DFT results

YbZnSn(10-10) surface in P6$_{3}$mc, No. 186, 11.9 Å film by PBEsol → surface energy 1.29 J/m2
LiCd$_{2}$AlSe$_{4}$ in I-4, No. 82 by r2SCAN → theoretical widest gap near the Fermi level 2.209 eV, theoretical gap between filled and empty levels 2.209 eV
Nb$_{2}$SSe$_{3}$ in P-6m2, No. 187 by MVS → density of states within about 0.4 eV of the Fermi level 0.697 states/eV per atom
Ba$_{4}$In$_{2}$O(001) surface in I4$_{1}$/amd, No. 141, 15.2 Å film by HISS → density of states within about 0.2 eV of the Fermi level 0.895 states/eV per atom
Ba$_{2}$SrO$_{3}$ in Immm, No. 71 by PBEsol+D3 (remark: doubtful: it includes the strain energy of another functional's geometry) → formation energy -2.67 eV/atom
Sc$_{8}$CN$_{3}$S$_{3}$ in R-3m, No. 166, neutral native N interstitial, 30-atom cell by r2SCAN → largest shift of a host atom 0.188 Å
MoPtNi$_{2}$ in I4/mmm, No. 139, neutral missing Mo atom, 32-atom cell by r2SCAN → density of states within about 0.4 eV of the Fermi level 0.820 states/eV per atom
RbCrVCl$_{6}$(11-20) surface in P312, No. 149, 6.2 Å film by HSE06 → surface energy 0.19 J/m2